DFT-r2SCAN run on ZrCo6Ge4Si2 (P-6m2) (remark: doubtful: it includes the strain energy of another functional's geometry) finished: formation energy = -0.3 eV per atom
HSE06+D3(BJ) run on orthorhombic GeAsSe (Pnna), under biaxial strain of +1.5% in the (001) plane finished: calculated smallest direct gap = 2.267 eV